monoclinic Ag2HgGeTeSe3 (space group No. 8) was studied in HSE, where its calculated minimum direct band gap equals 0.39 eV.

kyawthuite (BiSbO4) was studied in HSE, where its calculated minimum direct band gap equals 4.39 eV, its calculated energy gap including spin-orbit interaction equals 4.06 eV, its density ρ equals 8.25 g/cc and its energy relative to competing phases equals -67 meV/atom.

Within HSE, tetragonal K2WO4 (space group No. 139) is found to have a calculated minimum direct band gap of 2.10 eV.

Within HSE, monoclinic CsBC2F8 (space group No. 11) is found to have a calculated minimum direct band gap of 8.50 eV.

Within HSE, monoclinic Pr2W2O9 (space group No. 14) (remark: 4f levels left out) is found to have a calculated minimum direct band gap of 4.82 eV and a calculated energy gap including spin-orbit interaction of 4.77 eV.

orthorhombic Sr2Sn (space group No. 62) was studied in HSE, where its calculated minimum direct band gap equals 0.59 eV and its calculated energy gap including spin-orbit interaction equals 0.57 eV.

Within HSE, trigonal ScSiSe3 (space group No. 162) is found to have a calculated minimum direct band gap of 2.03 eV and a calculated energy gap including spin-orbit interaction of 2.02 eV.

tetragonal Li2SrSnTe4 (space group No. 121) was studied in HSE06+D3, where its calculated minimum direct band gap equals 1.09 eV, its calculated energy gap including spin-orbit interaction equals 1.08 eV, its density ρ equals 5.13 g/cc and its energy relative to competing phases equals 39 meV/atom.

FeTiSbO6 (space group P42nm) was studied in HSE, where its calculated minimum direct band gap equals 3.19 eV, its density ρ equals 5.50 g/cc and its energy relative to competing phases equals 15 meV/atom.

monoclinic Ga2O3 was studied in HSE, where its calculated minimum direct band gap equals 4.26 eV. In the lab, it shows a smallest direct gap of 4.9 eV (β, ARPES).

tetragonal Ba3Zr2O7 (space group No. 139) was studied in HSE, where its calculated minimum direct band gap equals 4.87 eV, its density ρ equals 6.13 g/cc and its energy relative to competing phases equals -1 meV/atom.

Within HSE, triclinic Mg8V5O16 (space group No. 2) is found to have a calculated minimum direct band gap of 1.90 eV.

Within HSE, cubic CaTa2O6 is found to have a calculated minimum direct band gap of 3.99 eV, a density ρ of 7.03 g/cc and an energy relative to competing phases of 82 meV/atom.

tetragonal Li2GaBS4 (space group No. 82) was studied in r²SCAN, where its calculated minimum direct band gap equals 3.46 eV.

sulvanite-type Cu3VSe4 was studied in HSE, where its calculated minimum direct band gap equals 2.01 eV.

Within HSE, triclinic Ag2HgGeTe3S (space group No. 1) is found to have a calculated minimum direct band gap of 1.08 eV.